First-principles data

HSE06 run on cesium palladium telluride (CsPdTe) in C2/m, #12, (010) surface plane, thickness t = 9.1 Å finished: calculated E_gap = 0.55 eV
PBEsol run on Nb5W2 in I4/mmm, (100) surface, 6.4 Å film finished: calculated E_gap = 0.00 eV
N12-SX run on PtTeCl2 in P-1, #2 finished: calculated E_gap = 1.81 eV
r2SCAN run on Ni2AuCu intermetallic in I-4m2, #119, (100) surface plane, thickness t = 7.3 Å finished: calculated E_gap = 0.00 eV
r²SCAN+D3(BJ) run on tetragonal bismuth oxybromide, isolated sheet, 3 layers thick finished: calculated E_gap = 2.62 eV; vs experimental value: bulk BiOBr (P4/nmm): band gap 2.75 eV (indirect)
HSE06 run on Ba3Sr5Ca2Zn2 intermetallic in Imm2, #44 finished: calculated E_gap = 0.00 eV
HSEsol run on selenium (Se) in Cmcm, #63, (110) surface plane, thickness t = 8.7 Å finished: calculated E_gap = 0.00 eV; vs experimental value: bulk Se (hexagonal (grey, metallic), P3121): band gap 1.79 eV (300 K)
r2SCAN run on cesium hexabromotungstate(IV) (Cs2WBr6) in Fm-3m, #225 finished: calculated E_gap = 0.00 eV
HSE06 run on La3RhAu, (110) film, about 12 Å thick (on the ordered crystal's own axes) finished: calculated E_gap = 0.00 eV
HSE06 run on Cd2Si2PAs3 in C2, #5 finished: calculated E_gap = 1.77 eV
LDA run on BaSrAu2Sn intermetallic in C2, #5 finished: calculated E_gap = 0.00 eV
HISS+SOC run on Pd2Au6Al intermetallic, thin (100)-oriented layer, thickness: approx. 14 Å, indexing: ordered cell, substitution: Cu for outermost Au finished: calculated E_gap = 0.00 eV